AgAlTe2, (010) film, about 9 Å thick ({110} on the underlying cubic axes), with S for the outermost Te | TM | computed band-gap energy 1.51 eV
Ga2SSe2 [Cm], (010) surface, 5.6 Å film | HSE06 | ionisation energy 6.59 eV
Co2MoSi3 (11-20) surface [R3m], 9.5 Å film | PBEsol | computed band-gap energy 0.00 eV
RuCo2Ni [P-6m2] | PBEsol | cell volume per atom 11.3 Å^3/atom
Au3In2Bi2 [C2/m] | mBEEF (remark: doubtful: it includes the strain energy of another functional's geometry) | E_form -0.11 eV atom⁻¹
Ta3Mo4 (10-11) surface [R-3m], 11.4 Å film | N12 | work function Φ 3.54 eV
SnGe11 [C222], neutral Sn-on-Ge antisite defect (site 5 of 5), 24-atom cell, Sn-rich | LDA (remark: doubtful: it includes the strain energy of another functional's geometry) | formation energy E_f 0.10 eV
CdZn4SeTe4 (100) surface [Imm2], 4.3 Å film | HSE06 | conduction band minimum below the vacuum level 2.89 eV